First-principles data

With MN12-SX, we obtain for Be [P63/mmc] (+1.8% shear strain between [0001] and [11-20]) a density of states within about 0.2 eV of the Fermi energy of 0.054 states/eV per atom.
Calculations on Y$_2$In [P6$_3$/mmc] (under uniaxial strain of +2.4% in the [1$\bar{1}$00] direction) with vdW-DF3-opt2 yield a density of states within about 0.2 eV of the Fermi energy of 1.398 states/eV per atom.